Computed values

Si diffusion in bulk hcp Ru / DFT (PBEsol) (remark: the same calculation in r2SCAN missed its lab check) / total activation energy for diffusion 4.62 eV
C diffusion along the Σ3 (112)[1-10] symmetric tilt grain boundary in fcc Rh / RPBE (remark: the same calculation in r2SCAN missed its lab check) / activation energy Q for diffusion parallel to [1-10], incl. any defect formation 0.43 eV / activation energy Q for diffusion parallel to [11-1], incl. any defect formation 1.65 eV / activation energy difference relative to bulk diffusion, along the easiest direction -1.11 eV / ΔQ + E_seg for the direction of lowest activation energy, with ΔQ = Qgb − Q_bulk -1.44 eV
intergranular palladium diffusion along the Σ3(111)[1-10] symmetrical tilt boundary in fcc copper / DFT (PBEsol) (remark: the same calculation in r2SCAN missed its lab check) / activation energy Q for diffusion parallel to [1-10], incl. any defect formation 2.14 eV / activation energy Q for diffusion parallel to [11-2], incl. any defect formation 2.14 eV / activation energy difference relative to bulk diffusion, along the easiest direction -0.06 eV / ΔQ + E_seg for the direction of lowest activation energy, with ΔQ = Qgb − Q_bulk -0.05 eV
intergranular diffusion of C along the Σ13 (510)[001] symmetric tilt grain boundary of bcc Mo / RPBE (remark: the same calculation in r2SCAN missed its lab check) / activation energy Q for diffusion parallel to [001], incl. any defect formation 1.41 eV / activation energy Q for diffusion parallel to [1-50], incl. any defect formation 2.82 eV / activation energy difference relative to bulk diffusion, along the easiest direction 0.17 eV / ΔQ + E_seg for the direction of lowest activation energy, with ΔQ = Qgb − Q_bulk -2.19 eV
O diffusion along the coincidence interface of Rh(111) with TiN(001), coincidence-site match of 16:11 surface cells, θ = 4.3°, TiN strain 2.4%, -0.8% / DFT (r2SCAN) (remark: this method missed its lab check; an idealized interface) / activation energy Q for diffusion parallel to [-101], incl. any defect formation 1.75 eV / activation energy Q for diffusion parallel to [1-21], incl. any defect formation 1.75 eV / activation energy difference relative to bulk diffusion, along the easiest direction 0.22 eV / ΔQ + E_seg for the direction of lowest activation energy, with ΔQ = Qgb − Q_bulk -1.81 eV
aluminum impurity diffusion along the Σ7 [-111](321) STGB of FCC iridium / DFT (r2SCAN) (remark: this method missed its lab check) / activation energy Q for diffusion parallel to [-111], incl. any defect formation 2.61 eV / activation energy Q for diffusion parallel to [1-45], incl. any defect formation 2.71 eV / activation energy difference relative to bulk diffusion, along the easiest direction -1.49 eV / ΔQ + E_seg for the direction of lowest activation energy, with ΔQ = Qgb − Q_bulk -1.57 eV